{"formula": "Ir8Ge7B", "sg": "Pm", "case": "(021) facet, slab: large", "xc": "r2SCAN", "adsorption energy of H2O by r2SCAN [eV]": -0.45, "adsorption energy of NH3 by r2SCAN [eV]": -0.88, "adsorption energy of H2O less that of NH3 by r2SCAN [eV]": 0.43}
{"formula": "TaW2Ir", "sg": "P4/nmm", "case": "(001) facet, slab: large", "xc": "r2SCAN", "adsorption energy of H2O by r2SCAN [eV]": -0.69, "adsorption energy of NH3 by r2SCAN [eV]": -1.23, "adsorption energy of H2O less that of NH3 by r2SCAN [eV]": 0.54}
{"formula": "MoPt2", "sg": "Immm", "case": "(101) facet, slab: large", "xc": "r2SCAN", "adsorption energy of H2O by r2SCAN [eV]": -0.93, "adsorption energy of NH3 by r2SCAN [eV]": -1.35, "adsorption energy of H2O less that of NH3 by r2SCAN [eV]": 0.41}
{"formula": "Ni16Pt16Ge6Si24BAs", "sg": "P1", "case": "(001) facet, slab: large", "xc": "r2SCAN", "adsorption energy of H2O by r2SCAN [eV]": -0.36, "adsorption energy of NH3 by r2SCAN [eV]": -1.03, "adsorption energy of H2O less that of NH3 by r2SCAN [eV]": 0.67}
{"formula": "MoSi2", "sg": "Pnma", "case": "(010) facet, slab: large", "xc": "r2SCAN", "adsorption energy of H2O by r2SCAN [eV]": -0.73, "adsorption energy of NH3 by r2SCAN [eV]": -1.11, "adsorption energy of H2O less that of NH3 by r2SCAN [eV]": 0.39}
{"formula": "Mo2RePt3", "sg": "Pmma", "case": "(001) facet, slab: large", "xc": "r2SCAN", "adsorption energy of H2O by r2SCAN [eV]": -0.41, "adsorption energy of NH3 by r2SCAN [eV]": -0.88, "adsorption energy of H2O less that of NH3 by r2SCAN [eV]": 0.47}
{"formula": "Ba2Mg5Ag5", "sg": "Pmmm", "case": "(001) facet", "xc": "r2SCAN", "adsorption energy of H2O by r2SCAN [eV]": -0.78, "adsorption energy of NH3 by r2SCAN [eV]": -0.78, "adsorption energy of H2O less that of NH3 by r2SCAN [eV]": 0.00}
{"formula": "MgNiIr5CdB2", "sg": "P2/m", "xc": "r2SCAN", "remark": "−0.98 eV and −0.62 eV on other faces", "adsorption energy of H2O by r2SCAN [eV]": -1.07}
{"formula": "OsRh31Ge16", "sg": "Pm", "case": "(110) facet, slab: large", "xc": "r2SCAN", "adsorption energy of H2O by r2SCAN [eV]": -0.55, "adsorption energy of NH3 by r2SCAN [eV]": -1.15, "adsorption energy of H2O less that of NH3 by r2SCAN [eV]": 0.60}
{"formula": "WRuB4", "sg": "P-6m2", "case": "(0001) facet, slab: large", "xc": "r2SCAN", "adsorption energy of H2O by r2SCAN [eV]": -1.66, "adsorption energy of NH3 by r2SCAN [eV]": -2.52, "adsorption energy of H2O less that of NH3 by r2SCAN [eV]": 0.87}
{"formula": "Ni21Ga7B", "sg": "R-3", "case": "(4-3-11) surface, slab: large", "xc": "r2SCAN", "adsorption energy of H2O by r2SCAN [eV]": -0.80, "adsorption energy of NH3 by r2SCAN [eV]": -1.27, "adsorption energy of H2O less that of NH3 by r2SCAN [eV]": 0.46}
{"formula": "WNi9Pt2", "sg": "Immm", "case": "(100) facet, slab: large", "xc": "r2SCAN", "adsorption energy of H2O by r2SCAN [eV]": -0.58, "adsorption energy of NH3 by r2SCAN [eV]": -1.00, "adsorption energy of H2O less that of NH3 by r2SCAN [eV]": 0.42}